Computed values

HSE06+D3 gives a free-standing 2D crystal of monoclinic Sn₂PtS₄Se₂ [Cm, monoclinic] (2-layer-thick film) (remark: doubtful) an electron affinity of 4.8 eV.
r²SCAN+D3(BJ) predicts that a neutral S vacancy in HfTaSSe3 [P3m1] (24-atom cell, from the pure elements) has a defect formation energy of 3.0 eV.
rVV10 gives monoclinic SnPt₃Se₈ [P2/m, monoclinic] an electronic DOS in a window of about ±0.4 eV centered on the Fermi energy of 0.233 states/eV per atom.
DFT (PBEsol) predicts that a Cd atom occupying a Pd lattice site (site 1 of 2) in monoclinic NbWPd₂Si₂ [P2₁/m, monoclinic] (sublattice concentration 1/8) has an electronic DOS in a window of about ±0.4 eV centered on the Fermi energy of 0.464 states/eV per atom.
r2SCAN meta-GGA gives orthorhombic Fe₅As₄ [Imm2, orthorhombic] an electronic DOS in a window of about ±0.4 eV centered on the Fermi energy of 0.613 states/eV per atom, a spin polarization near the Fermi level of -29.65 % and a highest spin magnetic moment among all atomic sites of 2.870 μ_B.
HSE06 hybrid DFT gives the (010) surface of VCr3 [Cmcm] (8.0 Å film) (remark: doubtful: it includes the strain energy of another functional's geometry) a γ_surf of 3.6 J/m2.
r2SCAN meta-GGA gives the (110) surface of RuPdGa2 [Fm-3m] (8.5 Å film) a γ_surf of 1.3 J/m2.
DFT-LDA predicts that Sn substituting for Mg in Ca4MgAg5 [P4/mmm] (1 in 4) has an electronic DOS in a window of about ±0.4 eV centered on the Fermi energy of 0.543 states/eV per atom.
DFT (PBEsol) gives orthorhombic ZrFe₂OsB₂ [Cmmm, orthorhombic] an electronic DOS in a window of about ±0.4 eV centered on the Fermi energy of 0.749 states/eV per atom, a spin polarization near the Fermi level of -32.08 %, an ω_max(Γ) of the simulation cell of 677.3 cm^-1 and a highest spin magnetic moment among all atomic sites of 1.111 μ_B.
r²SCAN+SOC gives a (110)-oriented cubic MgAuIn surface [F4̄3m, cubic] (4.5 Å slab) a work function of 4.0 eV.
DFT (PBEsol) gives a Ge atom occupying a Ga lattice site in cubic Ti₃Ga [Pm3̄n, cubic] (sublattice concentration 1/8) an electronic DOS in a window of about ±0.4 eV centered on the Fermi energy of 1.308 states/eV per atom.
MACE-MPA-0 (machine-learned potential) gives a (110)-oriented orthorhombic InGeI₃ surface [Cmcm, orthorhombic] (12.4 Å slab) a γ_surf of 0.1 J/m2.
r²SCAN+D3(BJ) gives a neutral Pt vacancy defect (next to 5 Se and 1 Te) in monoclinic Pt₃SSe₃Te₂ [Cm, monoclinic] (supercell of 27 atoms) (remark: doubtful: the cell, or its vacuum, may be too small for this result) an average outward movement of the atoms coordinating the defect site of 0.126 Å and a largest host-atom relaxation distance of 0.482 Å.
r2SCAN meta-GGA predicts that a neutral N vacancy in NaTaN2 [I-42d] (32-atom cell) has a net spin magnetization integrated over the cell of 1 μ_B and a highest spin magnetic moment among all atomic sites of 0.084 μ_B.
r2SCAN meta-GGA predicts that monoclinic Na₆H₂Cl₃F [Cm, monoclinic] (remark: doubtful) has an orientationally averaged effective hole mass (harmonic average) of 2.564 m₀.
DFT (PBEsol) predicts that the (001) surface of Na2ThAg2Se4 [C2/m] (13.9 Å film) has a γ_surf of 0.2 J/m2.